Simulation summary

| Formula | System | Method | Remark | Result |
|---|---|---|---|---|
| amorphous In-Ga-Zn-O (In:Ga:Zn = 1:1:2) | O atom (neighbours Ga at 1.87 Å (which has 4 O), Zn at 2.06 Å (5 O), In at 2.08 Å (5 O), Zn at 2.31 Å (5 O)), melt-quench model no. 8, without defects, 1 eV smearing, energy calibration from the experimental ZnO peak position | r²SCAN with half a core hole | not checked against measurements; a learned potential made the glass | O K-edge σ_abs at peak 1 of 4 0.89 Mb; O K-edge absorption cross section at the 2nd of 4 peaks 1.14 Mb; O K-edge XANES peak cross-section (peak 3 of 4) 0.70 Mb; absolute height of the 4th of 4 oxygen K-edge XAS peaks 0.43 Mb |
| amorphous In-Ga-Zn-O (In:Ga:Zn = 2:1:3) | O atom (of a hydroxyl; neighbours Zn at 2.06 Å (which has 4 O), In at 2.08 Å (5 O), Zn at 2.14 Å (5 O); H at 1.037 Å; 1.04 Å from the defect) at interstitial H (charge +1; as a hydroxyl; nearest metals In at 2.4 Å, Zn at 2.4 Å, Zn at 2.5 Å, Zn at 2.6 Å and Zn at 2.7 Å), spectrum broadened by 1 eV, photon energies calibrated using the experimental ZnO peak | r²SCAN with half a core hole | not checked against measurements; a learned potential made the glass | O K-edge σ_abs at peak 1 of 2 1.01 Mb; O K-edge absorption cross section at the 2nd of 2 peaks 1.31 Mb |
| amorphous In-Ga-Zn-O (In:Ga:Zn = 1:2:1) | O atom (neighbours Ga at 1.81 Å (which has 4 O), Zn at 1.87 Å (3 O), In at 2.08 Å (5 O); 2.71 Å from the defect) at an O vacancy (charge 0; the missing O was bonded to 1 In, 1 Ga and 1 Zn; nearest metals Ga at 1.7 Å, In at 1.8 Å, Zn at 1.9 Å, Ga at 3.7 Å and In at 4.0 Å), spectrum broadened by 1 eV, photon energies calibrated using the experimental ZnO peak | r²SCAN with a full core hole | not checked against measurements; a learned potential made the glass | O K-edge σ_abs at peak 1 of 4 0.89 Mb; O K-edge absorption cross section at the 2nd of 4 peaks 0.80 Mb; O K-edge XANES peak cross-section (peak 3 of 4) 0.80 Mb; absolute height of the 4th of 4 oxygen K-edge XAS peaks 0.43 Mb |
| amorphous Ga-Zn-O with Ga:Zn = 1:5 | mean spectrum of 56 random O atoms, pristine structure, 1 eV smearing, energy scale set by matching the ZnO peak to experiment | r²SCAN with half a core hole | not checked against measurements; a learned potential made the glass | O K-edge peak absorption cross section (single peak) 1.12 Mb |
| amorphous Ga-Zn oxide (Ga:Zn = 1:1) | O atom (of a hydroxyl; neighbours Ga at 1.85 Å (which has 4 O), Zn at 1.97 Å (4 O); H at 0.971 Å; 0.97 Å from the defect) at interstitial H (charge +1; as a hydroxyl; nearest metals Ga at 2.4 Å, Zn at 2.6 Å, Ga at 2.7 Å, Zn at 2.9 Å and Ga at 3.1 Å), 1 eV broadening, energy scale calibrated to ZnO's measured peak | r²SCAN with half a core hole | not checked against measurements; a learned potential made the glass | O K-edge peak absorption cross section (single peak) 1.45 Mb |
| amorphous Ga-Zn-O with Ga:Zn = 5:1 | O atom (neighbours Ga at 1.83 Å (which has 4 O), Ga at 1.93 Å (4 O), Ga at 2.13 Å (5 O), Zn at 2.24 Å (4 O)), melt-quench model no. 1, without defects, 1 eV smearing, energy calibration from the experimental ZnO peak position | LAK with a full core hole on r²SCAN geometries | not checked against measurements; a learned potential made the glass | O K-edge σ_abs at peak 1 of 3 1.48 Mb; O K-edge absorption cross section at the 2nd of 3 peaks 0.63 Mb; O K-edge XANES peak cross-section (peak 3 of 3) 0.49 Mb |
| amorphous In-Zn-O with In:Zn = 1:3 | O atom (neighbours Zn at 1.94 Å (which has 4 O), Zn at 1.95 Å (4 O), Zn at 1.98 Å (4 O), Zn at 2.10 Å (4 O)), melt-quench model no. 6, without defects, 1 eV smearing, energy calibration from the experimental ZnO peak position | r²SCAN with half a core hole | not checked against measurements; a learned potential made the glass | O K-edge σ_abs at peak 1 of 3 0.85 Mb; O K-edge absorption cross section at the 2nd of 3 peaks 1.18 Mb; O K-edge XANES peak cross-section (peak 3 of 3) 0.71 Mb |
| amorphous In-Zn-O with In:Zn = 2:1 | O atom (neighbours Zn at 1.98 Å (which has 4 O), In at 2.11 Å (5 O), Zn at 2.14 Å (4 O), In at 2.19 Å (5 O)), melt-quench model no. 8, without defects, 1 eV smearing, energy calibration from the experimental ZnO peak position | r²SCAN with half a core hole | not checked against measurements; a learned potential made the glass | O K-edge σ_abs at peak 1 of 3 1.02 Mb; O K-edge absorption cross section at the 2nd of 3 peaks 1.06 Mb; O K-edge XANES peak cross-section (peak 3 of 3) 0.84 Mb |